DFT results

At the HISS level, a sheet of Mo2SSe2Te (Cm) (4-layer) shows a calculated band-gap energy of 1.16 eV. According to LDA, a (11-20) film of Sc2AsSe (thickness ≈ 10 Å, indexed as {110} in the underlying cubic cell, Bi substituted for the outermost Sc) has a calculated band-gap energy of 0.00 eV. At the HSE06 level, the (11-20) surface plane of Zn6Ir2Mg (R-3m) (3.6 Å thick film) shows a calculated band-gap energy of 0.00 eV. According to HSE06, the (001) surface of AuSb (Pnma) (11.2 Å film) has a calculated band-gap energy of 0.00 eV. According to HSE06, a (11-20) film of PtY2As2 (slab thickness of about 8 Å, indexed in the ordered cell, Pt atoms nearest the surface replaced with Pd) has a calculated band-gap energy of 0.46 eV. According to r²SCAN+rVV10, a sheet of TiNbSe (P4/nmm) (2 layers) has a calculated band-gap energy of 0.00 eV. At the HSE06 level, a (100) film of SnTe5 (t ≈ 11 Å, outermost Te atoms replaced with S) shows a calculated band-gap energy of 0.00 eV. According to LDA, Al8Pt6Si (R-3) has a calculated band-gap energy of 0.00 eV.